Simulation summary

Calculations on Co2NiAl (space group P4/mmm) with r2SCAN meta-GGA yield a lowest zone-center optical phonon frequency (negative if imaginary) of 182.3 1/cm.
With r2SCAN meta-GGA, we obtain for CuSnAs (space group P6_3mc) a lowest zone-center optical phonon frequency (negative if imaginary) of 18.46 1/cm.